Calculated properties

crystal, symmetry, case, theory, result
Hg2Sn2SeTe3, P4/mmm, on the lattice of Pb2Sn2SeTe3, PBE, mean nearest-neighbour (NN) spacing 3.148 angstrom; Hg-site bond length averaged over the 6 nearest neighbours 3.209 angstrom
NbSiC2, P3m1, cell parameters taken from TiSiC2, PBE, mean nearest-neighbour (NN) spacing 1.940 angstrom; Nb-site bond length averaged over the 4 nearest neighbours 2.043 angstrom
CuCo, P-6m2, "under biaxial strain of +2.25% in the (10-10) plane, other dimensions fixed", PBEsol, mean nearest-neighbour (NN) spacing 2.475 angstrom; shortest Co–X distance (X in the first shell) 2.475 angstrom; longest center-to-vertex distance in the Co coordination polyhedron 2.582 angstrom
2H-AlCuO2, -, "under biaxial strain of -3.6% in the (0001) plane, other dimensions fixed", PBE, mean nearest-neighbour (NN) spacing 1.869 angstrom; shortest Al–X distance (X in the first shell) 1.882 angstrom; longest center-to-vertex distance in the Al coordination polyhedron 1.882 angstrom